r²SCAN predicts that CuVMoS4 in P21/c has a formation energy per atom of -0.89 eV per atom.
r²SCAN gives CsNi12CuZn9As2 in P4/mmm a calculated electronic band gap of 0.00 eV.